First-principles data

Formula; Functional; Remark; Result
one Cr atom on a suspended 1H-MoS₂ monolayer having a single upper-face S vacancy, with 2% biaxial tensile strain; r²SCAN+rVV10; "this method missed its lab check; the top is a crossing of two electronic states"; "energy relative to the free atom (at the transition state for passing through) 0.74 eV; energy relative to bulk Cr (at the transition state for passing through) 4.48 eV; energy relative to an adatom on the pristine sheet (at the transition state for passing through) 2.25 eV"
isolated Sr atom on free-standing monolayer octahedral (1T) PtSe₂ with one Pt site vacant; rev-vdW-DF2 on r²SCAN+rVV10 geometries; "the same calculation in r2SCAN+rVV10 missed its lab check; the atom pulls one of the sheet's from its place"; "energy relative to the free atom (at the transition state for passing through) -3.04 eV; energy relative to an adatom on the pristine sheet (at the transition state for passing through) -0.81 eV"
one tin atom on an unsupported 1H-MoS₂ monolayer with a pair of sulfur vacancies stacked directly above one another in the two faces; rev-vdW-DF2 on r²SCAN+rVV10 geometries; the same calculation in r2SCAN+rVV10 missed its lab check; energy relative to the free atom (at the transition state for passing through) 0.70 eV
one S atom on free-standing graphene with a four-atom hole (one C and its three neighbours); HSE06-D3(BJ) on r²SCAN+rVV10 geometries; "r2SCAN+rVV10 missed the one such barrier measured; bonds of the sheet break open; partly strain, at r2SCAN+rVV10's lattice constant"; "energy relative to the free atom (at the transition state for passing through) -5.20 eV; energy relative to an adatom on the pristine sheet (at the transition state for passing through) -4.67 eV"
Zr/1H-WS₂ free-standing monolayer with a four-S vacancy cluster made of two adjacent empty columns (one Zr atom); rev-vdW-DF2 on r²SCAN+rVV10 geometries; the same calculation in r2SCAN+rVV10 missed its lab check; "energy relative to the free atom (at the transition state for passing through) -3.18 eV; energy relative to an adatom on the pristine sheet (at the transition state for passing through) -0.68 eV"
single Hf atom on free-standing monolayer 1H-WSe₂ with a V_WSe6 vacancy complex (one W and its six Se neighbours missing); r²SCAN+rVV10; "this method missed its lab check; may not be converged; includes a lasting relaxation of the sheet; the empty opening is metastable"; "energy relative to the free atom (at the transition state for passing through) -8.85 eV; energy relative to bulk Hf (at the transition state for passing through) -2.16 eV; energy relative to an adatom on the pristine sheet (at the transition state for passing through) -7.07 eV"
one Se atom on free-standing graphene with a divacancy rebuilt as three pentagons and three heptagons; rev-vdW-DF2 on r²SCAN+rVV10 geometries; "r2SCAN+rVV10 missed the one such barrier measured; bonds of the sheet break open; partly strain, at r2SCAN+rVV10's lattice constant"; energy relative to the free atom (at the transition state for passing through) 3.23 eV
one Pb atom on free-standing monolayer 1T-PtSe2 with one Pt vacancy; HSE06+rVV10 on r²SCAN+rVV10 geometries; "the same calculation in r2SCAN+rVV10 missed its lab check; the atom pulls one of the sheet's from its place"; "energy relative to the free atom (at the transition state for passing through) -2.70 eV; energy relative to an adatom on the pristine sheet (at the transition state for passing through) -1.15 eV"
one B atom on free-standing monolayer h-BN with a six-atom hole (one ring) whose 6 rim atoms each carry one H; HSE06-D3(BJ) on r²SCAN+rVV10 geometries; "r2SCAN+rVV10 missed the one such barrier measured; bonds of the sheet break open; changing places with one of the sheet's atoms may be far easier; partly strain, at r2SCAN+rVV10's lattice constant"; "energy relative to the free atom (at the transition state for passing through) 0.00 eV; energy relative to an adatom on the pristine sheet (at the transition state for passing through) 0.59 eV"
1H-MoS₂ monolayer (free-standing) with one upper-face S replaced by O, plus one H atom; HSE06-D3(BJ) on r²SCAN+rVV10 geometries; "r2SCAN+rVV10 missed the one such barrier measured; partly strain, at r2SCAN+rVV10's lattice constant"; "energy relative to the free atom (at the transition state for passing through) 0.16 eV; energy relative to ½ H2 (at the transition state for passing through) 2.42 eV; energy relative to an adatom on the pristine sheet (at the transition state for passing through) 0.93 eV"